Simulation summary

Calculations on the gas-phase dissociation InH(OMe)⁺ → In(OMe)⁺ + H with ωB97M-V//ωB97X-D3(BJ) (remark: not checked against measurements) yield a dissociation energy at 0 K of 2.17 eV.
Calculations on the gas-phase dissociation SiMeF3⁻ → SiF3⁻ + CH3 with ωB97M-V//ωB97X-D3(BJ) (remark: not checked against measurements; the ion is at best metastable) yield a dissociation energy at 0 K of 0.94 eV.